DFT results

- Mn$_{2}$Ba$_{2}$O$_{5}$ (Imma, no. 74): r²SCAN+U nearest neighbours (Mn–O) 1.86 Å, nearest neighbours (Ba–O) 2.69 Å
- C$_{15}$H$_{12}$O$_{5}$ (P$\bar{1}$, no. 2): r²SCAN+rVV10 mean Bader basin volume (C) 9.2 Å³, mean Bader basin volume (H) 6.1 Å³, mean Bader basin volume (O) 14.7 Å³